{"compound": "clean Co(0001) surface", "system": "surface Co atom (bonded to H and 9 Co; level with the adsorbate-free surface's top heavy atom; one of 2 alike) beside the adsorbed product of the step B2H6 → H* + B2H5* (B2H6 dissociates at its B-H bond), coverage 1.19 per nm²", "method": "r²SCAN ΔSCF on r²SCAN+rVV10 geometries", "remark": "its lab check passed, but had no case like this; the product may have lower forms; about the mean of a spin-split line", "Co 2p3/2 binding energy shift relative to the substrate peak [eV]": -0.04, "initial-state component of the Co 2p3/2 binding energy shift with respect to the substrate line [eV]": -0.07, "core-hole screening contribution to the Co 2p3/2 BE shift relative to the substrate signal [eV]": 0.03}